First-principles data

## short-circuited CoSi$_{2}$(111)/Zn$_{0.67}$Mg$_{0.33}$O(0001)/CoSi$_{2}$(111) capacitor with a wurtzite film and Si-terminated electrodes, 8 cation planes thick, ordered alloy with zigzag chains of the rarer cation, fluorite-type CoSi2 strained to fit the film, single domain, at the interface that the polarization points away from
r2SCAN+rVV10 results
remark: not checked against measurements; an electrode reconstructed; an interface reacted
2D density of O(film)···Si(electrode) close contacts: 9.8 per nm²
minimum O(film)–Si(electrode) interatomic distance d$_{min}$: 1.68 Å
average O–Si contact length (O in the film, Si in the electrode): 1.74 Å
2D density of O(film)···Co(electrode) close contacts: 1.2 per nm²
minimum O(film)–Co(electrode) interatomic distance d$_{min}$: 2.08 Å
average O–Co contact length (O in the film, Co in the electrode): 2.08 Å

## a shorted capacitor of polar (Pca21) Hf0.5Zr0.5O2 (001) between Si-ended CoSi2(001) electrodes, 8 cation planes thick, ordered alloy, fluorite-type CoSi2 strained to fit the film, abrupt single-domain model, polarization counted from cubic fluorite, with 1/2 O removed for each outermost cation at its top interface, polarized away from the top interface, at the interface that the polarization points away from
r2SCAN+rVV10 results
remark: not checked against measurements; the electrode is strained by up to 5.1%
2D density of O(film)···Si(electrode) close contacts: 3.8 per nm²
minimum O(film)–Si(electrode) interatomic distance d$_{min}$: 1.67 Å
average O–Si contact length (O in the film, Si in the electrode): 1.67 Å
2D density of Hf(film)···Si(electrode) close contacts: 15.1 per nm²
minimum Hf(film)–Si(electrode) interatomic distance d$_{min}$: 3.01 Å
average Hf–Si contact length (Hf in the film, Si in the electrode): 3.20 Å